crystal; space group; system; functional; result
Cu2Ge4TiW; P4mm, tetragonal; -; PET-OMat-S (machine-learned potential); lowest optical phonon at the zone centre (negative if imaginary) 81.41 cm⁻¹
BaCl3S3Sr2Tl3; Cm, monoclinic; +2% biaxial strain in the (001) plane, other dimensions held; r²SCAN; "lowest optical phonon at the zone centre (negative if imaginary) 39.00 cm⁻¹; mean electronic relative permittivity 4.035; long-wavelength refractive index (mean over directions) 2.009"
HgPb2Se6Sn3; C2/m, monoclinic; -3% uniaxial strain along [010]; r²SCAN; lowest optical phonon at the zone centre (negative if imaginary) -48.26 cm⁻¹
InPdRhZn; F-43m, cubic; -; WC; lowest optical phonon at the zone centre (negative if imaginary) 140.3 cm⁻¹